DFT results

crystal	space group	system	method	remark	base-10 logarithm of the permeability in atoms per meter per second at 100 °C	base-10 logarithm of the permeability in atoms per meter per second at 400 °C	base-10 logarithm of the permeability in atoms per meter per second at 800 °C
titanium monosilicide	Pnma	P$_\text{i}$ diffusion, direction of maximum diffusivity [010], in P2 at 1 bar, extrapolated from infinite dilution, compound phases not considered	RPBE + harmonic transition-state theory on rescaled r²SCAN geometries and vibrations	not checked against measurements	-31.1	-9.7	0.4